crystal; symmetry; case; functional; remark; result
cubic OsAl; #221; vacancy-mediated vanadium diffusion, replacing aluminum, with an aluminum-site vacancy as its partner; optB86b-vdW on r2SCAN geometries; "not checked against measurements; a lower, disordered structure isn't counted; activation energies built on it missed their lab check"; "migration energy for three-dimensional diffusion 4.42 eV; maximum saddle-point energy of the dopant-moving jumps, with the lowest dopant–vacancy pair as zero 4.42 eV"
hexagonal tantalum(III) nitride; #189; vacancy-mediated Os diffusion, replacing tantalum, with a tantalum-site vacancy as its partner; PBEsol on r2SCAN geometries; "not checked against measurements; activation energies built on it missed their lab check"; "E_m along [001] 3.75 eV; upper bound on the 3D migration barrier 5.14 eV; maximum saddle-point energy of the dopant-moving jumps, with the lowest dopant–vacancy pair as zero 1.96 eV"
hexagonal vanadium(III) nitride; #187; vacancy-mediated Ni diffusion, replacing nitrogen, with a nitrogen-site vacancy as its partner; RPBE on r2SCAN geometries; "not checked against measurements; a lower path may be missing; activation energies built on it missed their lab check"; "in-plane migration barrier, (001) plane 2.86 eV; maximum saddle-point energy of the dopant-moving jumps, with the lowest dopant–vacancy pair as zero 2.86 eV"
orthorhombic molybdenum hemicarbide; #60; Na diffusing interstitially, axes a < c < b; PBEsol on r2SCAN geometries; not checked against measurements; "E_m along [001] 0.84 eV; migration energy for three-dimensional diffusion 2.34 eV; formation energy of the highest transition state for Na migration, referenced to bulk Na 7.54 eV"
diffusion of the pair of substitutional Mo and a vacancy on Al sites along the Σ3 (112)[1-10] symmetric tilt grain boundary in L12 Al3Sc; -; -; PBEsol; not checked against measurements; "activation energy for migration along [11̄0] 2.44 eV; activation energy for migration along [111̄] 2.43 eV; minimum migration barrier over directions, relative to the bulk value 0.47 eV; migration barrier in the easiest direction minus the bulk's, plus the segregation energy -0.71 eV"
O vacancy transport along the (100) twin in m-ZrO₂; -; q = 0; r2SCAN; "this method missed its lab check; a carrier is delocalized, so it depends on the cell's size"; activation energy for migration along [010] 2.72 eV
θ-aluminum(III) oxide; #12; Zr diffusing interstitially, path: the lowest for long-range travel along one line, charge +2; HSE06; not checked against measurements; migration barrier E_m 1.77 eV
alpha-quartz germanium(IV) oxide; #152; Pd diffusing interstitially, path: the lowest for long-range travel along one line, charge 0; HSE06; not checked against measurements; migration barrier E_m 0.35 eV
cubic trimolybdenum silicide; #223; vacancy-mediated In diffusion, replacing molybdenum, with a molybdenum-site vacancy as its partner; RPBE on r2SCAN geometries; "not checked against measurements; an upper bound; activation energies built on it missed their lab check"; "migration energy for three-dimensional diffusion 3.26 eV; maximum saddle-point energy of the dopant-moving jumps, with the lowest dopant–vacancy pair as zero 2.97 eV"
orthorhombic iridium monosilicide; #62; Fe diffusing interstitially, lattice parameters b < a < c; PBEsol on r2SCAN geometries; not checked against measurements; "E_m along [010] 2.20 eV; in-plane migration barrier, (100) plane 2.41 eV; migration energy for three-dimensional diffusion 2.45 eV; formation energy of the highest transition state for Fe migration, referenced to bulk Fe 3.39 eV"
tetragonal iridium(IV) oxide; #136; vacancy-mediated Co diffusion, replacing iridium, with an iridium-site vacancy as its partner; optB86b-vdW on r2SCAN geometries; "not checked against measurements; a lower path may be missing; activation energies built on it missed their lab check"; "E_m along [11̄0] 4.06 eV; upper bound on the 3D migration barrier 4.06 eV; maximum saddle-point energy of the dopant-moving jumps, with the lowest dopant–vacancy pair as zero 2.10 eV"
zinc-blende AlAs; F-43m; B migration by the interstitial mechanism, path: the lowest for long-range travel, charge -1; r2SCAN; not checked against measurements; migration barrier E_m 0.44 eV
diffusion of the pair of substitutional Cl and a vacancy on Al sites along the Σ5 (310)[001] symmetric tilt grain boundary in θ-CuAl2; -; -; PBEsol; not checked against measurements; activation energy for migration along [001] 1.33 eV
cubic scandium sesquioxide; #206; P diffusing interstitially, path: the lowest for long-range travel, charge -1; HSE06; not checked against measurements; migration barrier E_m 1.22 eV
the Si vacancy on Mo/Si-terminated C11b MoSi2(110); -; ideal cut; RPBE; "the same calculation in r2SCAN missed its lab check on pure metals' adatoms; this ideal face wouldn't be stable in equilibrium"; "E_m (∥ [1̄10]) 0.54 eV; diffusion barrier E_m perpendicular to [1̄10] 0.56 eV"
trigonal Ni₂Al₃; #164; vacancy-mediated Re diffusion, replacing nickel, with a nickel-site vacancy as its partner; RPBE on r2SCAN geometries; "not checked against measurements; activation energies built on it missed their lab check"; "in-plane migration barrier, (001) plane 2.43 eV; upper bound on the 3D migration barrier 2.43 eV; maximum saddle-point energy of the dopant-moving jumps, with the lowest dopant–vacancy pair as zero 2.43 eV"